DFT results

r²SCAN run on Ga6Pt7Sc4 (Im-3m), (110) slab finished: surface formation energy = 1.7 J m-2
derived from diffusion Monte Carlo on cohesion (with LDA's fixed nodes) and from the RPA on formation and cohesion (on r²SCAN's orbitals) run on magnesium selenate (Pnma) finished: RPA underestimation of the cohesive energy = 0.22 eV atom⁻¹
r²SCAN run on GaIrTi6 (Pm-3), (210) slab finished: surface formation energy = 2.0 J m-2
r²SCAN+rVV10 run on Br4CdCu2 (I-42m) finished: rigidity modulus = 8 GPa, Young's modulus E = 22 GPa
r²SCAN run on CuFeO5P (Pnma) finished: maximum magnetic moment on an individual atom = 3.81 Bohr magnetons, μ_0M_s = 0.00 T, E(lowest non-FM order) − E(FM) = -83 meV per magnetic atom
HSE run on La2O7RaSc2 (P42/mnm) finished: volume = 15 A^3/atom
HSE run on C2N2 (Pbca) finished: theoretical minimum direct band gap = 6.23 eV
r²SCAN run on ZrTi2Ni (Cmcm), (010) surface, no spin finished: surface formation energy = 2.2 J m-2
r²SCAN run on SmCr4Al8 (I4/mmm) finished: heat of formation = -0.3 eV atom⁻¹
vdW-DF-cx run on InAsTe3 (P21/m) finished: heat of formation = -0.1 eV atom⁻¹
r²SCAN fit to orders run on Ta2VO6 (P42/mnm), transition: Néel finished: Curie-Weiss temperature from energy mapping = -68 K
r²SCAN run on Li2TlBi (Fm-3m) finished: volume = 23 A^3/atom
r²SCAN run on Pd4Sc3Sn (Im-3m) finished: volume = 18 A^3/atom
r²SCAN0 run on KBaP3O9·3H2O (P-1) finished: theoretical electronic band gap = 8.3 eV
r²SCAN run on manganese metatitanate (Pnma), (010) slab finished: surface formation energy = 1.1 J m-2
HSE run on Ca3Cr2LaO12Ti2 (P1) finished: heat of formation = -3.0 eV atom⁻¹